[RPBE on r²SCAN+rVV10 geometries] one Zr atom on defect-free freestanding single-layer 1T-PtSe2 (remark: the same calculation in r2SCAN+rVV10 missed its lab check; at its deepest site the atom has taken the place of one Pt, which it pushed off): binding energy at the most stable site, relative to the free atom (positive = bound) = 6.74 eV
[r²SCAN+rVV10] one Br atom on free-standing pristine monolayer 1H-MoS2 (remark: barely checked against measurements): binding energy at the most stable site (relative to the free atom, positive if bound) = 0.71 eV, E(adsorbed) − E(sheet) − ½E(Br2), deepest site = 0.44 eV
[PBEsol on rescaled r²SCAN geometries] aluminum (Fm-3m), Mn_Al–F_Al pair (with F off-center), supercell of 108 sites, pair distance 4.40 Å, ideal sites 4.88 Å apart, 1 shared host neighbour, F with 3 neighbouring Al (remark: the same calculation in r2SCAN missed its lab check on indium's pairs in Cu and Ag; may include binding to the vacancy beside F; may not be converged with the k-mesh): binding energy Eb (positive values indicate an attractive interaction) = 0.030 eV
[PBEsol on rescaled r²SCAN geometries] hexagonal Ru (P6_3/mmc, no. 194), Cl-H complex (off-center substitutional Cl at the Ru site, interstitial H), 96-site cell, pair separation 2.37 Å, no common host neighbours, Cl with 3 and H with 5 Ru neighbours (remark: not checked against measurements; may include binding to the vacancy beside Cl): binding energy Eb (positive values indicate an attractive interaction) = 0.303 eV
[r²SCAN+rVV10] lone F atom on freestanding monolayer h-BN hosting a 21.8° tilt boundary of 5–7 rings with homonuclear N–N bonds, two-sided asymmetry of the relaxed defect, with one side defined as upper (remark: barely checked against measurements): binding energy at the most stable site (relative to the free atom, positive if bound) = 3.15 eV, E(adsorbed) − E(sheet) − ½E(F2), deepest site = -2.31 eV, ΔE vs a pristine-sheet adatom (deepest site) = -1.52 eV
[PBEsol on rescaled r²SCAN geometries] molybdenum (Im-3m), Al_Mo–P_Mo defect pair, 3.23 Å pair in a 108-site cell, parent sites 3.15 Å apart, 4 host atoms common to both first shells (remark: the same calculation in r2SCAN missed its lab check on indium's pairs in Cu and Ag): binding energy Eb (positive values indicate an attractive interaction) = -0.127 eV
[RPBE on rescaled r²SCAN geometries] copper (Fm-3m), Al_Cu–Co_Cu defect pair, supercell with 108 lattice sites (remark: the same calculation in r2SCAN missed its lab check on indium's pairs in Cu and Ag): binding energy (most stable structure identified, positive for attraction and negative for repulsion) = 0.121 eV
[RPBE on r²SCAN+rVV10 geometries] one Sc atom on a free-standing octahedral (1T) ZrS2 monolayer missing one S atom from the upper face and a nearest S atom from the lower face (remark: the same calculation in r2SCAN+rVV10 missed its lab check; includes a lasting relaxation of the sheet; the empty opening is metastable; a lower state that displaces an atom of the sheet isn't counted): binding energy at the most stable site, relative to the free atom (positive = bound) = 4.42 eV, ΔE at the most stable site, relative to an adatom on the defect-free sheet = -0.01 eV
[rev-vdW-DF2 on r²SCAN+rVV10 geometries] one Sn atom on free-standing monolayer 1T-HfSe2 with two Se vacancies, one in each face and as close as they can be (remark: the same calculation in r2SCAN+rVV10 missed its lab check; may not be converged; the empty opening is metastable): binding energy at the most stable site, relative to the free atom (positive = bound) = 3.21 eV, ETS − E_free atom for penetration through the sheet = -2.99 eV, ΔE at the most stable site, relative to an adatom on the defect-free sheet = -0.97 eV, energy difference between the penetration transition state and an adatom on the pristine sheet, positive if the transition state is higher = -0.75 eV
[HSE06+rVV10 on r²SCAN+rVV10 geometries] one lead atom on an unsupported 1H-WS2 monolayer with two neighbouring sulfur vacancies on the upper side (remark: the same calculation in r2SCAN+rVV10 missed its lab check): binding energy at the most stable site, relative to the free atom (positive = bound) = 3.32 eV, ETS − E_free atom for penetration through the sheet = 3.72 eV, ΔE at the most stable site, relative to an adatom on the defect-free sheet = -2.38 eV, energy difference between the penetration transition state and an adatom on the pristine sheet, positive if the transition state is higher = 4.66 eV
[RPBE on rescaled r²SCAN geometries] NiSi (Pnma), N-O pair (N off-centre on a vacant Ni site and O off-centre on a vacant Ni site), MnP type structure, 96-site supercell, 4.03 Å apart, on lattice sites 2.69 Å apart, sharing no host neighbours, N beside 3 Si and 1 Ni, O beside 3 Si (remark: not checked against measurements; may include binding to the vacancies beside the guests; the interaction reaches far, so further shells and periodic images may matter): binding energy Eb (positive values indicate an attractive interaction) = -0.084 eV
[r²SCAN+rVV10] one Cd atom on free-standing monolayer 1T-HfSe2 with two Se vacancies, one in each face and as close as they can be (remark: this method missed its lab check; the empty opening is metastable): binding energy at the most stable site, relative to the free atom (positive = bound) = 1.26 eV, ETS − E_free atom for penetration through the sheet = -0.02 eV, energy at the most stable site relative to bulk Cd = 0.07 eV, transition-state energy for passing through the sheet, relative to bulk Cd = 1.31 eV, ΔE at the most stable site, relative to an adatom on the defect-free sheet = -1.00 eV, energy difference between the penetration transition state and an adatom on the pristine sheet, positive if the transition state is higher = 0.23 eV